- HfSe8Ti2Zr, ultrathin sheet: HSEsol (remark: doubtful: it includes the strain energy of another functional's geometry) mixing energy relative to isostructural HfTiSe4 and ZrTiSe4 sheets 0.194 meV/atom
- Cu2ZnSnO4 (space group C2/m), neutral Sn vacancy, 32-atom cell: r2SCAN average outward movement of the atoms coordinating the defect site 0.302 angstrom, maximum displacement of a host atom from its unrelaxed position 0.421 angstrom
- Co7Pt (space group Fm-3m, no. 225), Cu_Pt, 1 of 4 replaced: r²SCAN+rVV10 density of states N(E) averaged over approximately EF ± 0.4 eV 0.864 states/eV per atom, spin polarization around the Fermi energy -70.98 %, total spin moment ms of the cell 53.67 Bohr magnetons, maximum site-projected spin moment 1.972 Bohr magnetons
- K2PbSe4Sn2 (space group C2/m, no. 12): r²SCAN+rVV10 electron band mass 0.29 mₑ
- AuCuPd4 (space group P4/mmm, no. 123), (110) slab, 11.7 Å thick film: HSE06 density of states N(E) averaged over approximately EF ± 0.2 eV 0.566 states/eV per atom
- AgSb4Sn5 (space group I4/mmm, no. 139), (100) slab, 6.0 Å thick film: PBEsol workfunction 4.25 eV
- AlCuSeTe (space group Cc, no. 9): MS0 formation energy from the elements -0.52 eV/atom
- CuAl2O4 (space group Fd-3m), Ir substituting for Al, 6.25% Ir: r2SCAN lattice parameter along the a axis 8.109 angstrom, average of the 6 shortest interatomic distances from the doping site 2.012 angstrom, change in average atomic volume 1.344 %
- Cl5Cr2F2ITl4 (space group C2/m, no. 12): HSE06 (remark: doubtful) theoretical band gap 1.02 eV
- AuSnU (space group P6_3/mmc, no. 194), (11-20) slab, 5.0 Å thick film: LDA magnetization M 0.98 μB/atom
- Ca6GaZn (space group I4/mmm, no. 139), (100) slab, 10.5 Å thick film: HSE06 workfunction 2.95 eV
- Pd8Pt4Sc15TaZn4 (space group R3m, no. 160): r2SCAN lattice parameter along the a axis 9.295 angstrom, lattice constant c 23.02 angstrom